Computed values

1. Mn2SiC (P63/mmc): r²SCAN density 5.88 g/cm³, energy above competing phases 134 meV/atom, cohesive energy 4.81 eV/atom, states at Fermi level 0.03 per eV per atom
2. SrGePN3 (No. 4): r²SCAN density 4.65 g/cm³, energy above competing phases 135 meV/atom, cohesive energy 4.65 eV/atom
3. Mo2SnO6 (No. 65): r2SCAN+U+rVV10 density 6.43 g/cm³, energy above competing phases 14 meV/atom, states at Fermi level 0.06 per eV per atom
4. Fe2La2GeSi3 (No. 38): r²SCAN volume 19.1 Å³ per atom
5. Al3MnGe (No. 1): r²SCAN theoretical band gap 0.00 eV
6. MnCr2 (No. 164), double counting: fixed, kelvin: 600: PBEsol+DMFT at 600 K with a fixed double counting magnetic ions' share of the states at the poorer edge of the gap by DMFT, taken as 0 if there is no gap or a wide band sets it 0.00 %
7. Hf3YN3 (No. 58): r²SCAN volume 14.0 Å³ per atom
8. La4GdO7 (R-3m), (01-18) surface: r²SCAN surface energy 0.61 J/m²
9. Co3Fe5Hf2Sc2(20-21) surface (No. 187): r²SCAN surface energy 2.33 J/m²
10. Sn2HfO6 (No. 31): r2SCAN+rVV10 volume 12.2 Å³ per atom
11. Na4WSe4S (P4/nmm): r²SCAN theoretical band gap 0.16 eV
12. ReTi2LaBaKO9 (No. 156): HSE net moment 0.00 μB per atom
13. Cu3Sn4 (P-3): the learned potential PET-MAD, at its own relaxed structure and not DFT's volume in a learned potential, at its own relaxed structure 24.48 Å³ per atom, formation energy in a learned potential, at its own relaxed structures 0.088 eV per atom, energy above rivals in a learned potential, at its own relaxed structures 88 meV per atom
14. Cd4BeO5 (P-421m): r²SCAN energy of formation -1.56 eV per atom
15. Nb2ZrO5 (No. 2): r²SCAN (remark: the magnetic order is undecided) net moment 0.03 μB per atom
16. AlPO4-34 (R-3): HSE theoretical least direct gap 7.51 eV